Simulation summary

NaCa2Al2(PO4)2(OH)F4·2H2O in P21/m / r2SCAN / quadrupole coupling size (Ca) 1.61 MHz / highest NQR line (Ca) 0.313 MHz / field gradient Vzz (Al) -1.31 ×10²¹ V/m² / field gradient's asymmetry (Al) 0.56 / quadrupole coupling size (Al) 4.66 MHz / highest NQR line (Al) 1.32 MHz
K2U2VSe6 in #12 / r²SCAN+rVV10 / quadrupole coupling size (V) 2.53 MHz / highest NQR line (V) 0.543 MHz
ScNiRhCu in #47 / r2SCAN / quadrupole coupling size (Cu) 16.7 MHz / highest NQR line (Cu) 9.57 MHz
CsBCl3 in Pnnm / r²SCAN+rVV10 / quadrupole coupling size (B) 2.44 MHz / highest NQR line (B) 1.22 MHz
Y3Sc2Ga3O12 in Ia-3d / r2SCAN / quadrupole coupling size (O) 3.47 MHz / highest NQR line (O) 1.03 MHz
TaZnGaAl in I-4m2 / r2SCAN / quadrupole coupling size (Zn) 12.3 MHz / highest NQR line (Zn) 3.68 MHz / field gradient Vzz (Ga) -4.42 ×10²¹ V/m² / field gradient's asymmetry (Ga) 0.00 / quadrupole coupling size (Ga) 18.3 MHz / highest NQR line (Ga) 9.14 MHz
CaCuAs2 in #63 / r2SCAN / quadrupole coupling size (Cu) 14.9 MHz / highest NQR line (Cu) 7.77 MHz
Sr2LaCu3O7 in #47 / r2SCAN / quadrupole coupling size (La) 84.2 MHz / highest NQR line (La) 18.0 MHz
Mn2NiPd5 in #139 / r2SCAN / quadrupole coupling size (Ni) 15.8 MHz / highest NQR line (Ni) 7.90 MHz
EuNbF6 in #166 / r2SCAN / quadrupole coupling size (Nb) 91.9 MHz / highest NQR line (Nb) 15.3 MHz / field gradient Vzz (F) 5.98 ×10²¹ V/m² / field gradient's asymmetry (F) 0.41
NaAlOS in #26 / r2SCAN / quadrupole coupling size (Al) 10.0 MHz / highest NQR line (Al) 2.94 MHz / field gradient Vzz (O) 3.77 ×10²¹ V/m² / field gradient's asymmetry (O) 0.65 / quadrupole coupling size (O) 2.33 MHz / highest NQR line (O) 0.654 MHz
Ca2TiIr4Si3 in #115 / r2SCAN / quadrupole coupling size (Ti) 5.02 MHz / highest NQR line (Ti) 1.08 MHz
Hg(NO3)I in #62 / r²SCAN+rVV10 / quadrupole coupling size (I) 1133 MHz / highest NQR line (I) 340 MHz
La14ScMg in #123 / r2SCAN / quadrupole coupling size (Mg) 0.243 MHz / highest NQR line (Mg) 0.073 MHz
La2CoIr4P3 in #115 / r2SCAN / quadrupole coupling size (Co) 59.5 MHz / highest NQR line (Co) 12.7 MHz
SrRu4Ge6 in #121 / r2SCAN / quadrupole coupling size (Ru) 65.0 MHz / highest NQR line (Ru) 18.6 MHz